the reaction HCOOH* → COOH* + H* on Mo(110) precovered with 1.8 CH2CHCHCH2 per nm², 1.12 nm² cell | optB88-vdW//rev-vdW-DF2 (remark: the same calculation in rev-vdW-DF2 missed its lab check on clean surfaces' barriers; the layer has a lower arrangement that the search missed; the barrier may be too high, as the path starts above the reactants' lowest state) | activation energy from the adsorbed reactant: 0.43 eV | reverse barrier referenced to the products adsorbed separately: 1.01 eV | ETS(covered) − ETS(clean), both relative to the gas phase: -0.03 eV
reaction Hf(N(CH3)2)2Cp(NH)* → Hf(N(CH3)2)Cp(NH)* + N(CH3)2* on Hf/N-terminated HfN(100) | rev-vdW-DF2 (remark: this method missed its lab check) | activation energy from the adsorbed reactant: 0.48 eV
SiCl(CH3)3* fragmentation step giving SiCl(CH3)2* + CH3* on an W(110) slab | r²SCAN+rVV10//rev-vdW-DF2 (remark: the same calculation in rev-vdW-DF2 missed its lab check; the path may rise further; a lower path, on which other bonds change too, may exist; only an estimate, as no saddle converged; further bonds break past the saddle) | activation energy from the adsorbed reactant: 0.68 eV | apparent activation energy relative to the gas-phase reactant: -0.11 eV
elementary step CH3OH* → CH3O* + H* on the Ru(0001) surface precovered by 1.9 chd nm⁻², 1.59 nm² cell, chd: 1,3-cyclohexadiene | RPBE//rev-vdW-DF2 (remark: the reactant is unbound in this method, so this means little) | activation energy from the adsorbed reactant: 0.69 eV
CH2F2(a) → CHF2(a) + H(a) on the Rh(100) facet | rev-vdW-DF2 (remark: this method missed its lab check) | activation energy from the adsorbed reactant: 0.53 eV | apparent activation energy relative to the gas-phase reactant: 0.31 eV
Ir(CH2CHCH)* → Ir* + CH2CHCH* (IrAl(110), Al/Ir-terminated, precovered with 5.9 Al(CH3) nm⁻²), 1.02 nm² cell | optB88-vdW//rev-vdW-DF2 (remark: the same calculation in rev-vdW-DF2 missed its lab check on clean surfaces' barriers; the layer rearranges into a higher form than its reference, and a lower one may exist; an adsorbed state may be short-lived; the saddle is mainly another motion than the bond's breaking) | activation energy from the adsorbed reactant: 1.86 eV
dissociation of adsorbed PtCl2(CO)2 into adsorbed PtCl(CO)2 and adsorbed Cl on the Si-terminated (011) surface of PtSi (b < a < c setting) precovered with 15.8 Si per nm², 1.58 nm² cell | RPBE//rev-vdW-DF2 (remark: the surface itself rearranges; an adsorbed state may be short-lived; the barrier may be too high, as the path starts above the reactants' lowest state; the saddle has no imaginary mode on a rigid slab; the search may have missed a lower arrangement of the layer; the saddle is mainly another motion than the bond's breaking) | activation energy from the adsorbed reactant: 0.30 eV
reaction NiCp2* → Ni(Cp)* + (Cp)* on Ni/Si-terminated NiSi(111) precovered with 2.6 H per nm², 1.54 nm² cell | RPBE//rev-vdW-DF2 (remark: DFT didn't follow the whole path) | activation energy from the adsorbed reactant: 1.55 eV